amorphous Ga-Zn oxide (Ga:Zn = 2:1), nearest metal to an H on metal at interstitial H (charge -1) by HSE06 ΔSCF on r2SCAN geometries (remark: not checked against measurements; a learned potential made the glass; some sites include a lasting rearrangement of the glass; most sites probably have a lower form) → scatter (1σ) of the core-level Ga 2p binding-energy shift (over 24 sites where that is Ga) 0.36 eV, scatter (1σ) of the core-level Zn 2p binding-energy shift (over 8 sites where that is Zn) 0.39 eV